{"compound": "CH₇ClCuN₂O₆", "space_group": "Pnma, No. 62", "method": "r2SCAN+U+rVV10", "shortest N–H distance [angstrom]": 1.02, "shortest C–H distance [angstrom]": 1.10, "shortest C–O distance [angstrom]": 1.26, "shortest O–Cl distance [angstrom]": 1.44, "shortest Cu–N distance [angstrom]": 1.97}